[DFT (PBEsol)] CrSn2O6 [P42/mnm]: refractive index n (λ = 589 nm) = 2.485, refractive index n (λ = 193 nm) = 1.859, extinction coefficient k at 193 nm = 1.319
[DFT (PBEsol)] LuCr₄Cu₃O₁₂ [Im3̄]: DOS near EF (about ±0.4 eV) = 0.452 states/eV per atom, spin polarization ratio near the Fermi energy = 65.30 %, G_Hill = 111.0 GPa, Young's modulus (Voigt–Reuss–Hill average) = 288.9 GPa, C11 = 402.2 GPa, C12 = 162.7 GPa
[PET-MAD-S 1.6 (machine-learned potential)] Au₇Cu [Cmmm] (remark: doubtful: it relaxed to a cell whose proportions differ from the given one's by over 8%; without LO-TO splitting): highest optical phonon frequency at Γ = 149 1/cm
[rev-vdW-DF2] W2Mo2Se3Te5 [P3m1], -4.5% biaxial strain in the (0001) plane, other dimensions held (remark: doubtful: the gap is so narrow that the bands may be inverted): electron band mass = 0.38 m0
[DFT (PBEsol)] Ti₂N₂O [P3̄m1] (remark: without LO-TO splitting): highest optical phonon frequency at Γ = 679 1/cm
[DFT (PBEsol)] Ti3VC2P2 [P-3m1], +2.4% uniaxial strain along [0001]: cell volume per atom = 11.9 Å³ per atom
[HISS] MgRuAl [Amm2], fixed MgRuGa cell: calculated band gap = 0.00 eV
[r2SCAN meta-GGA] MgTiF₆ [Fm3̄m] (remark: doubtful): mh* (harmonic average over directions) = 3.053 m0
[DFT (PBEsol)] beta-BiFeO3 [Pnma], at 2 GPa (remark: not the ground state): total magnetic moment per atom = 0.61 μB/atom; vs measured: BiFeO3 (perovskite): saturation moment per atom 0.01 μB (in a saturating field, 5 K, weak ferromagnetism of canted antiferromagnet, epitaxial film, SQUID magnetometry)
[DFT (PBEsol)] Cu₆In₂SnSb [P6̄m2]: DOS near EF (about ±0.2 eV) = 0.331 states/eV per atom
[r2SCAN meta-GGA] YLuZn₂P₂O₂ [P2/m]: formation energy = -2.08 eV/atom
[HSE06 hybrid DFT] Ba₂AuNiSb₂ [P6̄m2]: cell volume per atom = 29.9 Å³ per atom
[r2SCAN meta-GGA] Ni₂Pd₄Cu₃Al₃ [P3m1]: DOS near EF (about ±0.4 eV) = 0.481 states/eV per atom
[r2SCAN meta-GGA] Pt₆CuSb [P4/mmm], P4/mmm-ordered, unlike-pair fraction 67%: volumetric mass density = 18.20 g/cm^3, average nearest-neighbor distance = 2.752 Å
[r2SCAN+rVV10] stannite CuMn₂InSe₄, +1% strain along [110], no Poisson relaxation: electron band mass = 0.23 m0
[r2SCAN meta-GGA] LaYAl2O6 [Imm2], +1.6% uniaxial strain along [100]: calculated direct band gap = 4.639 eV